Simulation summary

TaNb3N4 (Cm) was studied in optB88-vdW (remark: doubtful: it includes the strain energy of another functional's geometry), where its ΔE_f equals -1.5 eV/atom.
anatase (TiO2) (+4.5% shear, axes [100] and [001]) was studied in rigid-ion Morse (force field), where its strain energy per atom equals 5.388 meV atom⁻¹ and its shear stress equals 3.380 GPa.